Calculations on the reaction Si-H + H2 → Si-H + H2 of one molecule with one Si-H bond in a-SiCN:H with 21 at.% H (modeled as Si46N32C26H28) (one representative site: d(Si–H) = 1.49 Å, attacked Si neighbors 1 H + 2 N + 1 C, leaving H neighbors 1 Si) with r2SCAN on r2SCAN+rVV10 geometries (remark: not checked against measurements; the glass is a bond-switching model; this glass's gap and easiest reactions may be those of defects) yield a ΔE(free molecule + empty glass → pre-reaction complex) of -0.05 eV.
Calculations on an O atom (bonded to 3 Zn; to 1 In and 3 Zn without the defect; 3.32 Å from the defect) at interstitial H (charge -1; as H on metal; nearest metals Zn at 1.6 Å, In at 1.9 Å, Zn at 2.1 Å, Zn at 2.6 Å and Zn at 3.2 Å) in amorphous In-Zn-O with In:Zn = 1:2 with HSE06 on r2SCAN geometries (remark: such values missed their lab check; a learned potential made the glass; usually not the lowest form at this charge) yield a ¹⁷O QCC (C_Q) of -3.36 MHz.
Calculations on an added Lu atom in Al3Lu (Pm-3m) (having taken the site of one Al, which it pushed off) with RPBE + defect scattering theory (remark: not checked against measurements; less reliable, as a host atom has left its site; another form may be the real one) yield a dilute-limit defect resistivity per at.% of 27.7 μΩ cm per at.%.
Calculations on an O atom (in C13H17O4Zr; bonded to 2 O) of the adsorbed product of the step O-Zr(MeCp)2(OMe)* + O3 → O-Zr(MeCp)(OMe)(MeCpO3)* (earlier: Zr(MeCp)2Me(OMe) binds at O-H and loses Me as CH4) on α-cristobalite SiO2(101) slab with single (Q3) silanols at a coverage of 4.9 nm⁻² (adsorbed at a surface density of 0.61 × 10¹⁴ per cm²) with r2SCAN ΔSCF on r2SCAN+rVV10 geometries (remark: not checked against measurements; the product may have lower forms; less sure, as electrons probably drifted into a level that the hole pulls down) yield a ΔBE O 1s (ref. O bonded to 2 O in gas-phase O3) of -6.95 eV and a screening (final-state) part of the O 1s binding-energy shift vs. O bonded to 2 O in O3(g) of -2.62 eV.
Calculations on the reaction Zr* + F* + SiH4(g) → ZrH* + SiH3F(g) at a top Zr atom (originally bonded to 6 F) on amorphous ZrF4 (a-ZrF4) (periodic surface cell, 1.39 nm² in area) with RPBE//r2SCAN+rVV10 (remark: not checked against measurements; one site of one small amorphous model) yield a reaction energy of the ligand uptake step of 0.70 eV.
Calculations on β-Ga2O3 (space group C2/m) doped with 9.5×10²⁰ cm⁻³ Ta substituting for 2.5% of the Ga (periodically repeated neutral dopants, site with 6 O neighbors and point symmetry m, r2SCAN lattice constants of the pristine host, no SOC) with r2SCAN (remark: not checked against measurements) yield a host-core-aligned shift of the valence band maximum (VBM) with doping of -0.046 eV, a valence-band-edge spectral weight after doping of 96 %, a tantalum character of the valence band edge of 0.0 %, a valence band edge spin splitting (minority minus majority) of 0.001 eV, an energy shift of the bottom of the conduction band on doping, with the cores of the host atoms lined up of 0.004 eV and a fraction of spectral weight preserved at the conduction band edge of 93 %.
Calculations on the band of the symmetric Rh-O stretch of OH bonded to three Rh (one mode per cell) at the reacting site after the step H2O → OH* + H* (H2O dissociates at a bond to H) on adsorbate-free Rh(111) (computational cell 1.0 nm² in area) with rev-vdW-DF2 (remark: such values missed their lab check in r2SCAN+rVV10; the product may have lower forms) yield a harmonic vibrational frequency of 411 cm^-1.
Calculations on I elimination from SiI2N(C(CH3)(NCH(CH3)2))(CH(CH3)2)* on Ni/Si-terminated NiSi(010), lattice axes ordered b < a < c, yielding SiIN(C(CH3)(NCH(CH3)2))(CH(CH3)2)* + I* with harmonic transition-state theory on r2SCAN+rVV10//rev-vdW-DF2 (remark: the same calculation in rev-vdW-DF2 missed its lab check on barriers) yield a log10(kf/s⁻¹) at 200 °C of 12.0, a log10(kf/s⁻¹) at 300 °C of 12.2, a log10(kf/s⁻¹) at 400 °C of 12.3 and a base-10 logarithm of the per-site reverse rate constant in s⁻¹ at 300 °C and unit coverages of 4.4.